Simulation summary

Q: What does OFR2 give for a neutral carbon interstitial (C(i)) in triclinic Hf3Ta2NbC6 [No. 2] (relative to the pure elements, supercell of 24 atoms) (remark: doubtful: it includes the strain energy of another functional's geometry)?
A: The energy of formation is 4.45 eV.

Task: estimate the HSE06 result for a neutral Pd vacancy (site 2 of 4) in Pd9AuSn2 [P4/mmm] (24-atom cell, from the pure elements) (remark: doubtful: it includes the strain energy of another functional's geometry).
Answer: energy of formation 1.22 eV